Formula	Space group	System	Functional	Lowest two-atom swap energy from a machine-learned potential (MLIP-relaxed cells, no DFT relaxation) [eV]	MLIP energy of the most stable alternative ordering relative to the crystal (smallest cells, or any cell if clearly below the crystal, relaxed with the MLIP but not DFT) [meV atom⁻¹]
MnCoSi2	P21	pair: Co Mn	a learned potential	-0.06	-19
CuCrTeO6	P42nm	pair: Cr Cu	a learned potential	0.33	8